DFT results

[DFT (r2SCAN)] CuNi2SeS2 (space group Cmc21, no. 36): plasma frequency = 1.98 eV, rms Fermi velocity = 2.05 ×10⁵ m/s, resistivity times mean free path = 28.5 ×10⁻¹⁶ Ω m², lowest plasma frequency = 1.15 eV, highest plasma frequency = 2.99 eV, resistivity times mean free path along best axis = 13.8 ×10⁻¹⁶ Ω m²
[r2SCAN+rVV10] SrRhBi (space group Pnma, no. 62): plasma frequency = 3.20 eV, rms Fermi velocity = 4.16 ×10⁵ m/s, resistivity times mean free path = 20.8 ×10⁻¹⁶ Ω m², lowest plasma frequency = 2.75 eV, highest plasma frequency = 3.70 eV, resistivity times mean free path along best axis = 16.4 ×10⁻¹⁶ Ω m²
[DFT (r2SCAN)] YRhGe3 (space group Pmn21, no. 31): plasma frequency = 2.25 eV, rms Fermi velocity = 3.78 ×10⁵ m/s, resistivity times mean free path = 41.2 ×10⁻¹⁶ Ω m², lowest plasma frequency = 1.72 eV, highest plasma frequency = 2.98 eV, resistivity times mean free path along best axis = 25.4 ×10⁻¹⁶ Ω m²
[r2SCAN+rVV10] AuBi2Te (space group R-3m, no. 166): plasma frequency = 8.50 eV, rms Fermi velocity = 12.1 ×10⁵ m/s, resistivity times mean free path = 8.64 ×10⁻¹⁶ Ω m², lowest plasma frequency = 8.02 eV, highest plasma frequency = 9.38 eV, resistivity times mean free path along best axis = 7.10 ×10⁻¹⁶ Ω m²
[DFT (r2SCAN)] Ca3Pd7Au2 (space group R-3m): plasma frequency = 3.28 eV, rms Fermi velocity = 4.04 ×10⁵ m/s, resistivity times mean free path = 20.0 ×10⁻¹⁶ Ω m², lowest plasma frequency = 3.03 eV, highest plasma frequency = 3.40 eV, resistivity times mean free path along best axis = 19.1 ×10⁻¹⁶ Ω m²
[DFT (r2SCAN)] CrRh6Ir (space group P4/mmm): plasma frequency = 5.12 eV, rms Fermi velocity = 3.88 ×10⁵ m/s, resistivity times mean free path = 8.06 ×10⁻¹⁶ Ω m², lowest plasma frequency = 4.81 eV, highest plasma frequency = 5.27 eV, resistivity times mean free path along best axis = 7.88 ×10⁻¹⁶ Ω m²
[DFT (r2SCAN)] Zr4MoIn3 (space group P4/mmm): plasma frequency = 3.02 eV, rms Fermi velocity = 3.16 ×10⁵ m/s, resistivity times mean free path = 21.6 ×10⁻¹⁶ Ω m², lowest plasma frequency = 1.28 eV, highest plasma frequency = 3.59 eV, resistivity times mean free path along best axis = 15.8 ×10⁻¹⁶ Ω m²
[DFT (r2SCAN)] ScCo2Sb (space group Fm-3m): plasma frequency = 2.83 eV, rms Fermi velocity = 5.32 ×10⁵ m/s, resistivity times mean free path = 33.4 ×10⁻¹⁶ Ω m², spin polarisation of current = 100 %